Simulation summary

According to PBE0-D3(BJ)/SMD//B3LYP-D4 with no outer waters, the aqueous conversion of [Ti(C10H14N2O8)(H2O)2]²⁺ (dodecahedral, singlet, ligand bound by 2 amine N and 4 carboxyl O, protonated at carboxyl O ×2) to [Ti(C10H14N2O8)(H2O)]²⁺ (pentagonal bipyramidal, singlet, ligand bound by 2 amine N and 4 carboxyl O, protonated at carboxyl O ×2) (balanced by liquid water; ligand, in any protonation state: ethylenediaminetetraacetate) (remark: not checked against measurements) has a standard ΔG at 25 °C of -13.5 kJ/mol.
At the ωB97M-V/C-PCM//B3LYP-D4 level, the aqueous cleavage of the Si-C bond of SiF3-CH2Cl (a cluster model of a low-k film, as made or after a plasma) by HF2⁻ (3 further explicit waters, etchant at 1 mol/L, associative path) (remark: this method missed its lab check; no saddle was found, so a constrained structure stands in for it) shows a relative Gibbs energy of TS1 (Si-F formation, 25 °C, separated reactants taken as zero) of 32.7 kJ/mol.
At the rev-vdW-DF2 level, the band of the antisymmetric Hf-N stretch of N bonded to two C and Hf (mixed with the rock of CH3 bonded to N; one mode per cell) at the reacting site after the step N-H* + Hf(NMe2)4 → N-Hf(NMe2)3* + HNMe2 on β-Si3N4(10-10) with 4.5 NH2/nm² and 4.5 NH/nm² (1.3 nm² supercell) (remark: not checked against measurements; the product may have lower forms; less sure, as it couples to atoms that were held) shows an infrared intensity I⊥ (per cell, field perpendicular to the surface plane) of 0.1 km/mol.
At the HSE06 ΔSCF on r2SCAN+rVV10 geometries level, a surface Ga atom (bonded to 4 O, and to Cl of the adsorbate; 0.3 Å below the adsorbate-free surface's top heavy atom) beside intact adsorbed MoO2Cl2 on bare β-Ga2O3(010) (coverage 0.73 per nm²) (remark: its lab check passed, but had no case like this; the surface is metastable, as it has a lower form; its calibration, in a metal, may not carry over; at best metastable, as a reacted form is lower) shows a Ga 2p3/2 binding energy (referenced to the vacuum level of the adsorbate-free surface, calibrated to one measured line) of 1123.20 eV.
According to optB88-vdW//rev-vdW-DF2, Ti(N(CH3)2)2Cl2 adsorbed on Si-terminated C54-TiSi2(111) precovered with 8.8 Cl per nm² (1.36 nm² surface supercell) (remark: the same calculation in rev-vdW-DF2 missed its lab check on clean surfaces; the surface itself rearranges; the layer rearranges into a lower form than its reference; the search may have missed a lower arrangement of the layer; may include a further rebuilding of the surface; it binds differently on the clean surface) has a ΔE_ads relative to the clean surface (positive = weaker adsorption) of 1.05 eV.
At the r2SCAN+rVV10 level, the band of the bend of OH bonded to Ga (one mode per cell) at the reacting site before the step O-H* + SiH3(NiPr2) → O-SiH3* + HNiPr2 on a-InGaZnO4 terminated by OH at an areal density of 6.9 nm⁻² (1.2 nm² supercell) (remark: not checked against measurements; one small patch, and a learned potential made the glass) shows an infrared intensity I⊥ (per cell, field perpendicular to the surface plane) of 15 km/mol.
According to r2SCAN+rVV10, the etch step (*O)2Si(OH)2 + H2O(g) → (*O)Si(OH)3 + *OH (H2O breaking the Si-O back bond, with a neighbouring group of the surface as the proton's relay; once the site has reacted with 1 H2O) on amorphous SiO2 with 1.4 free OH per nm² (at the Si that starts bonded to O at 1.61, O at 1.63, O at 1.63 and O at 1.64 Å, whose 1.63 Å bond breaks, 1.45 nm² cell) (remark: not checked against measurements; one patch of a glass that a learned potential made; one site of one small amorphous model; the surface is metastable, as it has a lower form) has an initial-state adsorption energy Ead (negative for binding) of -0.71 eV and an energy of reaction from isolated reactants to product at the most favorable site sampled of -0.72 eV.
According to r2SCAN+rVV10, the band of the bend of OH bonded to two Zr (the highest in wavenumber of 4 such; 3 modes per cell) at the reacting site before the step O-H* + SiMe3(NMe2) → O-SiMe3* + HNMe2 on hydroxylated m-ZrO2(001) with 7.5 bridging OH/nm² (1.1 nm² supercell) (remark: not checked against measurements) has an infrared intensity I⊥ (per cell, field perpendicular to the surface plane) of 4.3 km/mol.
According to r2SCAN, an added Au atom in a-Al2O3 (charge q = +1, EF − E_VBM = Eg/2, mean of the per-cell minimum-energy sites) (remark: not checked against measurements; a learned potential made the glass) has a solution energy referenced to bulk Au of 2.60 eV and an E_sol (ref. free Au atom) of -0.82 eV.
At the G0W0@ωB97X-D3(BJ)//ωB97X-D3(BJ) level, gaseous SiH2MeCl (name: chloro(methyl)silane) shows a BE of occupied level 1 (levels counted from the highest, degeneracies grouped) of 11.4 eV, a BE of occupied level 2 (levels counted from the highest, degeneracies grouped) of 11.6 eV, a BE of occupied level 3 (levels counted from the highest, degeneracies grouped) of 13.0 eV, a BE of occupied level 4 (levels counted from the highest, degeneracies grouped) of 13.3 eV, a BE of occupied level 5 (levels counted from the highest, degeneracies grouped) of 13.4 eV and a BE of occupied level 6 (levels counted from the highest, degeneracies grouped) of 15.0 eV.
At the r2SCAN level, an O atom (bonded to 4 In; 3.77 Å from the defect) at an O vacancy holding one H (charge -1; as H on metal; the missing O was bonded to 3 In and 1 Ga; nearest metals Ga at 1.6 Å, In at 1.8 Å, In at 2.3 Å, In at 2.7 Å and In at 3.4 Å) in amorphous In-Ga-Zn oxide (In:Ga:Zn = 3:1:1) (remark: not checked against measurements; a learned potential made the glass; metals trap two of the electrons, and in HSE06 such forms are almost never as stable as charge +1; without the cell's charged background, about 0.2 eV higher per unit of positive charge; with the core hole its sign may differ) shows an initial-state contribution to the O 1s binding energy shift from the average over O atoms in the defect-free film of -0.31 eV and an initial-state ΔBE(O 1s) vs. the same atom without the defect of -0.13 eV.
At the r2SCAN+rVV10 on r2SCAN geometries level, one impact of a neutral 15 eV Ar atom on initially bare Cu(111), after adding 9.1 Cl per nm² (incident along the normal, on a line that passes 0.84 Å from Cl 1.6 Å above the top and 0.17 Å from Cu 0.4 Å below the top, slab at 0 K, at the moment of the greatest force on the projectile) (remark: not checked against measurements; one trajectory, not a mean) shows a potential energy U, with U = 0 for the slab at rest and the projectile infinitely far away of 6.23 eV.
At the optB86b-vdW on r2SCAN geometries level, beryllium diffusion via vacancies in B2 Ta1 (space group P6/mmm) (on the Ta sublattice, in a pair with one Ta vacancy) (remark: not checked against measurements; activation energies built on it missed their lab check) shows a migration barrier within the (001) plane of 5.20 eV and a maximum saddle-point energy of the dopant-moving jumps, with the lowest dopant–vacancy pair as zero of 5.20 eV.
At the r2SCAN level, Co replacing Al at the Σ7 (321) symmetric tilt boundary about [-111] in CsCl-type RuAl (Al substitutional site, 1.5 Å off the boundary plane, 1 solute/1.00 nm²) (remark: not checked against measurements) shows an energy change on moving the solute from a substitutional site in bulk RuAl to the segregation site of -0.14 eV.
According to optB86b-vdW on r2SCAN geometries, beryllium diffusion via vacancies in Mo (space group Im-3m) (on the Mo sublattice, in a pair with one Mo vacancy) (remark: the same calculation in r2SCAN missed its lab check on differences between solutes) has a diffusion activation energy at the equilibrium vacancy concentration of 4.07 eV and an extrinsic diffusion activation energy (fixed vacancy concentration) of 1.17 eV.
According to DD-RSH-CAM, interstitial Pd in 2H-MoSe2 (space group P63/mmc) (remark: a lower state may be missing; a further charge may be stable; this method missed its lab check) has a sole stable charge state of 0.00 e.